Simulation summary

[DFT (PBE)] As2CrHo2 [P3m1, trigonal]: formation energy per atom = -0.87 eV atom⁻¹
[DFT (PBE)] BaO6PbSnSr [Pmm2, orthorhombic]: formation energy per atom = -1.87 eV atom⁻¹
[DFT (PBEsol)] Si2Ta [Fm-3m, cubic]: formation energy per atom = 0.40 eV atom⁻¹ [experiment: Si2Ta (P6222): formation enthalpy = -27.9 kcal/mol (298 K)]
[PBE+D3] AgF6Na5 [P2/m, monoclinic] (remark: doubtful: it includes the strain energy of another functional's geometry): formation energy per atom = -2.47 eV atom⁻¹